DFT results

When Cl on S's site in Ag3AsS4 in Pmn21 (site 4b at 0.23 0.66 0.58) is calculated with r2SCAN with HSE06 band edges, the N$_{unpaired}$ (q = +1) is 0.00, the N$_{unpaired}$ (q = 0) is 1 and the N$_{unpaired}$ (q = -1) is 0.00.
When $\mathrm{Sb_{Ge}}$ in olivine-type calcium orthogermanate is calculated with HSE06 hybrid DFT, the photoluminescence linewidth at 300 K for recombination of a valence-band hole with the defect in charge state 0 is 0.82 eV.